compound	system	theory	remark	result
pristine W(110)	reaction Mo(NtBu)2(NMe2)2 → Mo(NtBu)(NMe2)2* + NtBu* (Mo(NtBu)2(NMe2)2 = bis(tert-butylimido)bis(dimethylamido)molybdenum) at a full inhibitor layer of (dimethylamino)trimethylsilane (bound by SiMe3(NMe2) → SiC5H14N* + ½ H2; 2.0 per nm²), 1.48 nm² cell, gas at 10 Pa	transition-state theory on rev-vdW-DF2//r2SCAN+rVV10	not checked against measurements; from a constrained structure, not a true saddle; its electronic state is in doubt; the inhibitors move aside, over an unknown barrier; with estimated vibrations	log10(k/s⁻¹) from the adsorbed state at 250 °C -46.7
methylated amorphous SiO2 with 2.8 Si-CH3/nm² and 1.4 OH/nm² (model of SiOCH)	reaction [CHO2]* + Ru(tmm)(CO)3 → [CHO2]Ru(tmm)(CO)2* + CO (Ru(tmm)(CO)3 = tricarbonyl(trimethylenemethane)ruthenium) at a full inhibitor layer of HCOOH (bound by HCOOH + OH* → CHO2* + H2O; 1.4 per nm²), less one molecule per cell,, 1.45 nm² cell, gas at 10 Pa	transition-state theory on ωB97M-V//r2SCAN+rVV10	not checked against measurements; from a constrained structure, not a true saddle; one patch of a glass that a learned potential made; the slab may have a lower form; with estimated vibrations	log10(k/s⁻¹) from the adsorbed state at 250 °C -5.3
amorphous Al2O3 with 7.2 OH per nm², carrying the product of O-H* + Ru(tmm)(CO)3 → O-Ru(CO)3(tmm·H)*	reaction Ru(CO)3(tmm·H)* + H2 → RuH(CO)3* + tmm·H2, 1.11 nm² cell, gas at 10 Pa	transition-state theory on HSE06-D3(BJ)//r2SCAN+rVV10	not checked against measurements; one patch of a glass that a learned potential made; the precursor's own reaction is doubtful; the slab has a lower form	log10(k/s⁻¹) from the adsorbed state at 250 °C -1.4
pristine Cu(111)	reaction [C11H19O2]* + HfCp(NMe2)3 → NMe2* + [C11H19O2]Hf(C5H5)(NMe2)2* (HfCp(NMe2)3 = (cyclopentadienyl)tris(dimethylamido)hafnium) at a full inhibitor layer of 2,2,6,6-tetramethyl-3,5-heptanedione (enol) (bound by Hthd → C11H19O2* + ½ H2; 1.3 per nm²), 1.48 nm² cell, gas at 10 Pa	transition-state theory on optB88-vdW//r2SCAN+rVV10	not checked against measurements; from a constrained structure, not a true saddle; the top may be a constrained point on the way into the layer; with estimated vibrations	log10(k/s⁻¹) from the adsorbed state at 250 °C -2.2
amorphous Si3N4 with 4.3 NH2 and 4.3 NH per nm²	reaction N-[C3H7Cl2Si]* + MoO2Cl2 → N-MoOCl2(O[C3H7Cl2Si])* at a full inhibitor layer of trichloro(propyl)silane (bound by Si(nPr)Cl3 + H* → SiC3H7Cl2* + HCl; 2.6 per nm²), less one molecule per cell,, 1.16 nm² cell, gas at 10 Pa	transition-state theory on optB88-vdW//r2SCAN+rVV10	not checked against measurements; an unconfirmed saddle; its edge-sharing tetrahedra may be unusually reactive; one patch of a glass that a learned potential made; the slab has a lower form; with estimated vibrations	log10(k/s⁻¹) from the adsorbed state at 400 °C -3.4
bare TiN(100)	reaction [C4H9S]* + Ru(EtCp)(dmpd) → dmpd* + [C4H9S]Ru(EtCp) (Ru(EtCp)(dmpd) = (2,4-dimethylpentadienyl)(ethylcyclopentadienyl)ruthenium) at a full inhibitor layer of butanethiol (bound by BuSH → C4H9S* + ½ H2; 5.6 per nm²), 1.78 nm² cell, gas at 10 Pa	transition-state theory on optB88-vdW//r2SCAN+rVV10	not checked against measurements; from a constrained structure, not a true saddle; the reference layer relaxed to a lower form; with estimated vibrations	log10(k/s⁻¹) from the adsorbed state at 250 °C -67.4
pristine Ru(0001)	reaction Hf(NEtMe)4 → Hf(NEtMe)3* + NEtMe* (Hf(NEtMe)4 = tetrakis(ethylmethylamido)hafnium) at a full inhibitor layer of butanethiol (bound by BuSH → C4H9S* + ½ H2; 5.7 per nm²), 1.57 nm² cell, gas at 10 Pa	transition-state theory on optB88-vdW//r2SCAN+rVV10	not checked against measurements; a surface atom is drawn up, over an unknown barrier; from a constrained structure, not a true saddle; the top may be a constrained point on the way into the layer; with estimated vibrations	log10(k/s⁻¹) from the adsorbed state at 250 °C -60.3
a-HfO2 (6.7 OH/nm²)	reaction Ru(dmpd)2 → Ru(dmpd)* + dmpd* (Ru(dmpd)2 = bis(2,4-dimethylpentadienyl)ruthenium), 1.19 nm² cell, gas at 10 Pa	transition-state theory on optB88-vdW//r2SCAN+rVV10	r2SCAN+rVV10 missed its lab check on sticking probabilities; a lower path may exist; crowded by its periodic images; one patch of a glass that a learned potential made; other bonds change too; the saddle may be that of another motion; with estimated vibrations	log10(k/s⁻¹) from the adsorbed state at 250 °C -15.6